Computed values

Q: What does r2SCAN give for the (10-10) surface of Zr5Pb3Sb (P63/mcm) (ending in ZrPbSb over Zr)?
A: The work function is 4.29 eV.

Q: What does r2SCAN give for the (101) facet of AlZn$_{2}$MgBa (I$\bar{4}$m2) (outermost layer Mg, subsurface Zn)?
A: The work function is 3.49 eV.

Q: What does r2SCAN give for the (001) facet of AlGaZn$_{2}$La (Imm2) (outermost layer half a plane of La, subsurface Zn)?
A: The work function is 2.23 eV.

Task: estimate the r2SCAN result for the (101) surface of Ca5Ag2Ga (I4/mcm) (ending in Ca over Ca and Ag).
Answer: work function 2.62 eV